Q: What does r²SCAN+rVV10 give for an unsupported (101) thin film of I41/amd anatase TiO<sub>2</sub> with a thickness of 6 metal-atom layers ((2×1) surface supercell, unpassivated, 2 N_O + 1 V_O per 39 Å², dopants in the subsurface (second) cation layer) (remark: not checked against measurements)?
A: The solution energy (taking up NH3 and giving off H2O) is 2.723 eV per N and the change on doping in the vacuum-level step (face near the dopants minus far face) is -0.07 eV.

Task: estimate the DD-PBE0 on HSE06 geometries result for Al on Ge's site next to Ga on Ge's site in rutile GeO2 in P42/mnm (charge 0, spin 1, about Cs symmetry, nucleus: Al with 6 O at 1.84 to 2.00 Å, part of the defect, 2.0 Å from the atom with the most spin) (remark: the isotropic part lacks core polarization).
Answer: isotropic ²⁷Al hyperfine coupling a -7.34 MHz and axial ²⁷Al hyperfine coupling b (A∥ = a + 2b) 0.52 MHz

Q: What does r2SCAN meta-GGA give for Sc at the Mo(110)/TiN(111) coincidence interface with N-terminated TiN (one solute per 0.98 nm² of interface, lattice-matched at 14:13 surface cells with a 0.8° twist, mismatch strain of 0.2% and -2.7% taken up by TiN) (remark: this method missed its lab check; an idealized interface, with no sites tried inside the TiN; the fracture surfaces are metastable)?
A: The Rice-Wang change in the work of separation per solute atom (negative if embrittling) (solute on the Mo fracture surface) is 0.51 eV and the change in the work of separation per area (solute on the Mo fracture surface) is 0.08 J/m².

Q: What does DFT (PBEsol) give for monolayer PbSnSeTe in the SnS structure (Sn, Te above, Pb, Se below) (polar initial guess, then relaxed) (remark: not checked against measurements; it has no polar well)?
A: The valence band maximum relative to the vacuum above is -4.183 eV.

Q: What does HSE06 on r²SCAN geometries give for an O atom (neighbours Ga at 1.84 Å (which has 3 O), Ga at 1.88 Å (4 O), Zn at 2.05 Å (4 O); 2.51 Å from the defect) at an O vacancy (charge +1; the missing O was bonded to 1 Ga and 3 Zn; nearest metals Ga at 1.7 Å, Zn at 2.0 Å, Zn at 2.6 Å, Zn at 2.8 Å and Ga at 3.2 Å) in amorphous oxide of Ga and Zn in the atomic ratio 1:5 (remark: not checked against measurements; a learned potential made the glass; this form is never the stable one in HSE06)?
A: The isotropic ¹⁷O hyperfine coupling is -36.0 MHz, the principal ¹⁷O hyperfine value (smallest in size) is -18.6 MHz, the principal ¹⁷O hyperfine value (middle in size) is -19.3 MHz and the principal ¹⁷O hyperfine value (largest in size) is -70.0 MHz.

Q: What does DFT-LDA give for a bilayer of α-In2Se3-type In2S3 (fourfold side up) on α-In2Se3-type In2S3 (fourfold side down) sliding from AbBcA BaCcB to AbBcA CbAaC stacking (under a vertical pressure of 1 GPa, sites lettered from the bottom, anions in capitals) (remark: not checked against measurements; a layer's own planes slip at some shifts, so it may keep its form only by symmetry)?
A: The energy of a shear domain wall (Frenkel-Kontorova model) is 0.901 eV/nm, the energy of a tensile domain wall (Frenkel-Kontorova model) is 1.648 eV/nm and the width of a tensile domain wall (Frenkel-Kontorova model) is 4.80 nm.

Q: What does r2SCAN meta-GGA give for a freestanding 1.75-nm-thick (100)-oriented thin film of CoSi in P2<sub>1</sub>3 (thickness: 32 atomic layers, both terminations: Co/Si, cut 0.87 Å above the next Co/Si layer, top-face adsorbate: F (ordered, 5.2 atoms/nm²), T: 300 K, current: in-plane <100> axis of higher conductance, projection: atomic spheres) (remark: magnetic here, unlike the bulk, perhaps spuriously; functionals differ widely on its moments)?
A: The share of the ballistic conductance (layer 6 from the top, Si) is 0.2 %, the share of the ballistic conductance (layer 7 from the top, Si) is 0.4 %, the share of the ballistic conductance (layer 8 from the top, Co) is 5.3 %, the share of the ballistic conductance (layer 9 from the top, Co) is 4.5 %, the share of the ballistic conductance (layer 10 from the top, Si) is 0.2 % and the share of the ballistic conductance (layer 11 from the top, Si) is 0.2 %.

Q: What does r²SCAN ΔSCF on HSE06 geometries give for an N atom (bonded to 3 Si at 1.69 to 2.08 Å; 2.3 Å from the defect's centre; 3.1 Å into the amorphous Si3N4 from the interface at the N face (000-1) of GaN) at interstitial H (charge -1; 1.0 Å into the amorphous Si3N4 from the interface at the N face (000-1) of GaN) in a stack of Si<sub>3</sub>N<sub>4</sub> on polar-face GaN (remark: atoms' shifts narrowly missed their lab check; one small model of the interface)?
A: The core-level N 1s binding-energy shift (relative to the same atom without the defect) is -1.65 eV.

Task: estimate the r²SCAN ΔSCF result for In on Sn's site next to a vacancy of O in α-SnO in P4/nmm (charge -1, atom: Sn with 3 O at 2.24 to 2.29 Å, 2.1 Å from the defect) (remark: such values missed their lab check, which had only other elements).
Answer: core-level Sn 3d binding-energy shift (relative to the perfect crystal) -0.73 eV, initial-state part of the Sn 3d shift (relative to the perfect crystal) -0.24 eV and final-state (screening) part of the Sn 3d shift (relative to the perfect crystal) -0.49 eV

Task: estimate the rev-vdW-DF2 result for the band of the O-H stretch of OH bonded to Hf (one mode per cell) at the reacting site after the step Hf-O-H* + AlMe3 → Hf-O-AlMe2* + CH4 (earlier: HfCl4 binds at O-H and loses Cl as HCl, then H2O replaces the grafted group's Cl with OH, releasing HCl (three times)) on Q³ α-cristobalite SiO<sub>2</sub>(101) surface (4.9 SiOH nm⁻²) (cell area 1.6 nm²) (remark: not checked against measurements; the product may have lower forms).
Answer: infrared intensity (per cell, field normal to the surface) 31 km/mol

Task: estimate the ωB97M-V/SMD//B3LYP-D4 result for Si-O bond breaking by HF<sub>2</sub>⁻ in the water-solvated Si(CH<sub>3</sub>)(OH)<sub>2</sub>-OSiH<sub>3</sub> cluster model of a low-permittivity organosilicate (with 4 extra explicit water molecules and 1 M etchant, via an associative route) (remark: this method missed its lab check; the change with temperature is unreliable).
Answer: Gibbs energy barrier at 80 °C (largest rise from the reactants or any minimum reached first) 68.9 kJ/mol and log10 of the Eyring rate per bond in s⁻¹ (80 °C, 1 mol/L of etchant) 2.7

Q: What does optB88-vdW//rev-vdW-DF2 give for decomposition of Rh(Me-amd)(CO)<sub>2</sub>* to Rh(CO)<sub>2</sub>* + Me-amd* on the (111) face of Rh (Me-amd: N,N'-dimethylacetamidinate) (remark: the same calculation in rev-vdW-DF2 missed its lab check; a ligand is bound by another atom than usual)?
A: The activation barrier from the adsorbed reactant is 0.26 eV.

Q: What does RPBE on rescaled r²SCAN geometries give for a free-standing 0.95 nm thick (110) film of ScAl in Pm-3m (4 atomic layers, 300 K, current along [1-10]) (remark: not checked against measurements)?
A: The ballistic conductance per width is 4.99 G₀/nm, the ballistic conductance per cross-sectional area is 0.401 ×10¹⁵ S/m², the ratio to the bulk's ballistic conductance per area is 1.03 and the ratio to the bulk's conductivity (at the same constant relaxation time) is 0.648.

Q: What does r2SCAN meta-GGA give for an O-on-P substitution (O<sub>P</sub>) in GaP (charge -1, Cs symmetry, local vibrational mode: the only one)?
A: The isotope shift of the harmonic wavenumber (¹⁸O in place of ¹⁶O at the defect's O) is -27.6 cm-1.

Task: estimate the B3LYP-D4/C-PCM with no outer waters result for Ag(C<sub>3</sub>H<sub>3</sub>N<sub>2</sub>)<sub>2</sub>⁻ (aq) (linear, singlet, ligand bound by 2 ring N; ligand, in any protonation state: imidazole).
Answer: zero-point energy 314.5 kJ/mol and coordination number of Ag 2

Q: What does RPBE on rescaled rev-vdW-DF2 geometries give for one antimony atom incorporated on the silicon sublattice of NiSi at 5.0 Å below the Ni/Si-terminated (010) face (b < a < c setting) (remark: the same calculation in rev-vdW-DF2 missed its lab check on pure metals)?
A: The substitution energy (Sb taken from gaseous SbH3 minus 3/2 H2, Si returned to solid Si) is 0.55 eV.